Computed values

crystal  symmetry  system  method  remark  result  experimental value
LaNiAsO  P4/nmm  -  HSE  -  calculated band gap 0.00 eV  band gap = 0 eV (ZrCuSiAs type, a metal, no gap)
Cs<sub>3</sub>Ca<sub>2</sub>Br<sub>7</sub>  I4/mmm  -  r²SCAN  -  G-modulus 9 GPa; tensile modulus 22 GPa  -
BaThTe<sub>4</sub>  C2/m  -  r2SCAN+rVV10  -  atomic volume 35.3 Å3/atom  -
As<sub>2</sub>Te<sub>2</sub>S  R-3m  -  HSE  -  calculated smallest direct gap 1.07 eV  -
AlSb<sub>2</sub>Se<sub>2</sub>Br<sub>4</sub>  P-1  -  HSE  -  calculated smallest direct gap 1.75 eV  -
Ba3AlO5  I4/mcm  (100) surface  r²SCAN  -  surface energy σ 0.72 J/m²  -
Fe<sub>3</sub>Co<sub>4</sub> (110) surface  I4/mmm  -  RPBE  -  DFT-RPBE adsorption energy E<sub>ads</sub> of O -0.35 eV; DFT-RPBE adsorption energy E<sub>ads</sub> of C 1.66 eV; difference in energy of adsorption (C minus O) at the GGA-RPBE level 2.01 eV  -
Ag2ZnSnTe3S  Cm  (001) surface  r²SCAN  on the second side of (001), next to Ag  ΔE‡_diss(CH<sub>4</sub>*, r²SCAN) 2.11 eV; r2SCAN E<sub>act</sub> for surface dissociation of CH<sub>4</sub> (gas-phase initial state) 2.039 eV; final-state energy for CH<sub>4</sub> dissociation onto adjacent sites (r2SCAN) 2.04 eV; E<sub>TS</sub> for CH<sub>4</sub> dissociation in r2SCAN 2.04 eV  -